r2SCAN run on A15 V3Sn (space group Pm-3n), Rh substituting for Sn, 12.5% Rh finished: DOS within ~0.4 eV of E_F = 1.163 states/eV per atom
WC run on orthorhombic In3 Lu1 Ni3 Y2 (space group Amm2, orthorhombic) finished: DOS within ~0.4 eV of E_F = 0.699 states/eV per atom
PBEsol run on Au3In4 (space group I-43d), neutral Au-on-In antisite, 28-atom cell (remark: doubtful) finished: DOS within ~0.4 eV of E_F = 0.291 states/eV per atom
r2SCAN run on monoclinic Au4 Ta1 (space group C2/m, monoclinic), neutral Au-on-Ta antisite defect, supercell of 30 atoms finished: DOS within ~0.4 eV of E_F = 0.474 states/eV per atom
r2SCAN+SOC run on filled skutterudite LaPt4Ge12, neutral interstitial Ge, supercell of 34 atoms finished: DOS within ~0.4 eV of E_F = 0.349 states/eV per atom
r2SCAN+SOC run on PdCuAl2 (space group P4/mmm) finished: DOS within ~0.4 eV of E_F = 0.196 states/eV per atom
PBEsol run on Mn2CrGeS6 (space group R3), neutral Cu interstitial, 30-atom cell finished: DOS within ~0.4 eV of E_F = 0.565 states/eV per atom, spin polarization near the Fermi level = -59.07 %, cell spin magnetic moment = 17.05 Bohr magnetons, highest spin magnetic moment among all atomic sites = 2.385 Bohr magnetons
r2SCAN run on D022 niobium trialuminide, neutral Nb-on-Al antisite defect (site 2 of 2), supercell of 36 atoms finished: DOS within ~0.4 eV of E_F = 0.268 states/eV per atom
r2SCAN+rVV10+SOC run on orthorhombic Mo1 Pt5 Ta2 (space group Cmmm, orthorhombic) finished: DOS within ~0.4 eV of E_F = 0.558 states/eV per atom
r2SCAN+SOC run on tetragonal P1 Sc5 Se4 (space group I4/m, tetragonal), Cl atom occupying a Se lattice site, 1 of 12 replaced finished: DOS within ~0.4 eV of E_F = 0.476 states/eV per atom
rVV10 run on rhombohedral Mo1 S7 Se1 Ta3 (space group R3m, rhombohedral), neutral S vacancy (site 4 of 7), supercell of 36 atoms finished: DOS within ~0.4 eV of E_F = 0.485 states/eV per atom
PBEsol run on hcp copper (space group P63/mmc, hexagonal) finished: DOS within ~0.4 eV of E_F = 0.332 states/eV per atom
HSE06 run on tetragonal Au1 Nb3 (space group P4/mmm, tetragonal), Cd atom occupying an Au lattice site, 1 of 8 replaced finished: DOS within ~0.4 eV of E_F = 0.731 states/eV per atom
HISS run on hexagonal In5 Sr1 (space group P6/mmm, hexagonal), neutral Sr vacancy, supercell of 36 atoms (remark: doubtful) finished: DOS within ~0.4 eV of E_F = 0.417 states/eV per atom
r2SCAN run on trigonal As2 Hf1 Mn1 (space group P-3m1, trigonal) finished: DOS within ~0.4 eV of E_F = 0.320 states/eV per atom, spin polarization near the Fermi level = 1.70 %, Voigt–Reuss–Hill shear modulus = 60.25 GPa, modulus of elasticity (Hill average) = 146.9 GPa, elastic stiffness coefficient c11 = 159.5 GPa, elastic stiffness coefficient c12 = 50.66 GPa
r2SCAN+SOC run on monoclinic Mo1 Si4 Ti1 (space group C2/m, monoclinic) finished: DOS within ~0.4 eV of E_F = 0.430 states/eV per atom
HSE03 run on orthorhombic Ag1 Au4 Cu2 (space group Pbam, orthorhombic), neutral Cu-on-Ag antisite defect, supercell of 28 atoms finished: DOS within ~0.4 eV of E_F = 0.255 states/eV per atom
rev-vdW-DF2 run on tetragonal titanium trialuminide (TiAl3) (space group I4/mmm, tetragonal) finished: DOS within ~0.4 eV of E_F = 0.390 states/eV per atom
WC run on monoclinic As5 Sc6 Te1 (space group C2/m, monoclinic) finished: DOS within ~0.4 eV of E_F = 0.245 states/eV per atom
PBEsol run on tetragonal Cu1 Ga1 Ge1 Zr1 (space group P4/nmm, tetragonal), neutral Ge vacancy, supercell of 32 atoms finished: DOS within ~0.4 eV of E_F = 0.525 states/eV per atom
HSE06 run on cubic Ag1 Ba1 Pd1 Sr1 (space group F-43m, cubic), neutral Sr vacancy, supercell of 32 atoms finished: DOS within ~0.4 eV of E_F = 0.403 states/eV per atom
r2SCAN+SOC run on monoclinic In5 Pt11 (space group P2/m, monoclinic), neutral Pt-on-In antisite defect (next to 12 Pt), supercell of 32 atoms finished: DOS within ~0.4 eV of E_F = 0.552 states/eV per atom
AM05 run on monoclinic Hf1 Ir4 Ni4 Zr3 (space group Cm, monoclinic) finished: DOS within ~0.4 eV of E_F = 0.771 states/eV per atom
PBEsol run on PdAuAgIn (space group I-4m2), Cd substituting for Pd, 20% Cd finished: DOS within ~0.4 eV of E_F = 0.336 states/eV per atom
HISS run on GaAl3N3Sb, neutral Sb vacancy in a sheet, 32-atom cell (remark: doubtful) finished: DOS within ~0.4 eV of E_F = 0.109 states/eV per atom
MS-PBEl run on hexagonal hafnium monocarbide (HfC) (space group P63/mmc, hexagonal) finished: DOS within ~0.4 eV of E_F = 0.212 states/eV per atom
rVV10 run on Ta2Mo2Se7Te (space group Pm), neutral Mo vacancy (next to 5 Se and 1 Te), 24-atom cell finished: DOS within ~0.4 eV of E_F = 0.511 states/eV per atom
LDA run on monoclinic Co1 Si3 Zr3 (space group C2/m, monoclinic), Ta atom occupying a Zr lattice site (7-fold site), 1 of 18 replaced finished: DOS within ~0.4 eV of E_F = 0.556 states/eV per atom
HSE06 run on hexagonal C2 In1 Nb4 P1 (space group P-6m2, hexagonal) finished: DOS within ~0.4 eV of E_F = 0.333 states/eV per atom
PBEsol run on tetragonal B1 Nb1 V1 (space group I4/mmm, tetragonal), neutral Nb vacancy, supercell of 30 atoms finished: DOS within ~0.4 eV of E_F = 0.513 states/eV per atom
HSE06 run on orthorhombic B2 Cr1 V1 (space group Amm2, orthorhombic) finished: DOS within ~0.4 eV of E_F = 0.351 states/eV per atom
HSE03 run on cubic Ru1 W3 (space group Pm-3n, cubic), Zr atom occupying a W lattice site, 1 of 24 replaced finished: DOS within ~0.4 eV of E_F = 0.801 states/eV per atom